Calculated properties

crystal & symmetry & theory & theoretical density [g/cm3] & atomization energy per atom [eV atom⁻¹] \\
\hline
AgBa2O6W & C2/m & r2SCAN & 7.47 & 5.55 \\